According to r2SCAN meta-GGA, monoclinic Bi2Pd3S2 (space group C2/m, monoclinic) (r2SCAN structure, axes c < b < a) has a resistivity × mean free path (constant MFP, based on direction-averaged conductivity) of 24.6 ×10⁻¹⁶ Ω m².
According to HSE06 hybrid DFT, A15 Mo3Sn (space group Pm-3n) (remark: not checked against measurements) has a ρ₀λ figure of merit in the constant-mean-free-path approximation of 9.92 ×10⁻¹⁶ Ω m².
At the DFT (PBEsol) level, titanium aluminum carbide 312 MAX phase (r2SCAN structure) shows a resistivity–mean free path product for transport along a, constant-λ approximation of 14.5 ×10⁻¹⁶ Ω m², a ρλ along the c axis at constant λ of 62.5 ×10⁻¹⁶ Ω m² and a resistivity × mean free path (constant MFP, based on direction-averaged conductivity) of 19.5 ×10⁻¹⁶ Ω m².
According to DFT (PBEsol), orthorhombic GePtY (space group Pnma, orthorhombic) (r2SCAN structure, axes b < a < c) has a resistivity–mean free path product for transport along a, constant-λ approximation of 19.6 ×10⁻¹⁶ Ω m², a ρλ along the b axis at constant λ of 12.3 ×10⁻¹⁶ Ω m², a ρλ along the c axis at constant λ of 23.7 ×10⁻¹⁶ Ω m² and a resistivity × mean free path (constant MFP, based on direction-averaged conductivity) of 17.2 ×10⁻¹⁶ Ω m².
According to RPBE, tetragonal B2Co2Y (space group I4/mmm, tetragonal) (remark: not checked against measurements) has a resistivity–mean free path product for transport along a, constant-λ approximation of 18.5 ×10⁻¹⁶ Ω m², a ρλ along the c axis at constant λ of 10.0 ×10⁻¹⁶ Ω m² and a product of bulk resistivity and electron mean free path, averaged over current directions, with constant mean free path of 14.4 ×10⁻¹⁶ Ω m².
According to LAK, AlB2-type CaGa2 (r2SCAN structure) (remark: the lattice has imaginary phonons at 295 K in one or more functionals) has a resistivity–mean free path product for transport along a, constant-λ approximation of 16.4 ×10⁻¹⁶ Ω m², a ρλ along the c axis at constant λ of 15.2 ×10⁻¹⁶ Ω m² and a resistivity × mean free path (constant MFP, based on direction-averaged conductivity) of 16.0 ×10⁻¹⁶ Ω m².
According to r2SCAN meta-GGA, monoclinic Cu8Rb3S6 (space group C2/m, monoclinic) (r2SCAN structure, axes b < c < a) has a resistivity × mean free path (constant MFP, based on direction-averaged conductivity) of 51.0 ×10⁻¹⁶ Ω m².
According to HSE06 hybrid DFT, HfPtAl (space group P-62m) (r2SCAN structure) has a resistivity–mean free path product for transport along a, constant-λ approximation of 26.8 ×10⁻¹⁶ Ω m², a ρλ along the c axis at constant λ of 8.75 ×10⁻¹⁶ Ω m² and a resistivity × mean free path (constant MFP, based on direction-averaged conductivity) of 15.9 ×10⁻¹⁶ Ω m².